Computed values

Task: estimate the PBE result for tetragonal V-Zn-Al compound V<sub>2</sub>ZnAl (P4/mmm, #123).
Answer: density of states within about 0.2 eV of the Fermi level 0.719 states/eV per atom

Task: estimate the EAM (force field) result for monoclinic Ni-Cu compound NiCu<sub>2</sub> (110) (C2/m, #12) (7.4 Å film).
Answer: surface energy 2.57 J/m2

Task: estimate the PBEsol result for the point defect V<sub>Ru</sub><sup>×</sup> in rhombohedral ruthenium palladium silicide (RuPdSi<sub>4</sub>) (R-3m, #166) (24-atom cell).
Answer: density of states within about 0.4 eV of the Fermi level 0.353 states/eV per atom

Q: What does LDA give for the point defect I<sub>S</sub> in hexagonal niobium lead sulfide (NbPbS<sub>2</sub>) (P6<sub>3</sub>/mmc, #194) (1 in 16)?
A: The substitution energy is 1.16 eV.

Q: What does PBE+rVV10L give for a film with its surfaces parallel to the (001) planes of Pt-Cu-Al compound PtCu<sub>2</sub>Al<sub>2</sub> (about 13 Å thick ({110} on the underlying tetragonal axes))?
A: The work function is 3.88 eV.

Q: What does HSE06 give for an atomically thin sheet of monoclinic SnPtS<sub>2</sub>Se<sub>2</sub> (Pm, #6) (1 layer) (remark: doubtful)?
A: The ionization energy is 6.46 eV.

Q: What does LAK give for rhombohedral ordered In<sub>0.6</sub>Ga<sub>0.2</sub>Al<sub>0.2</sub>P (R3m, #160)?
A: The calculated smallest direct gap is 1.637 eV.

Q: What does LDA give for a sheet of SnPt4Se10 (C2/m) (2 layers)?
A: The ionization energy is 5.29 eV.